Within r2SCAN+rVV10, the reaction GeH3C4H9(g) → GeH2C4H9* + H* (dissociative adsorption) at facing atoms of two dimer rows (bare Si and bare Si) on clean Si(001) 2×1 (A = 2.36 nm² per surface cell) is found to have a Ge-Si internuclear distance across the new bond in the optimized product structure of 2.39 Å and a H-Si internuclear distance across the new bond in the optimized product structure of 1.50 Å.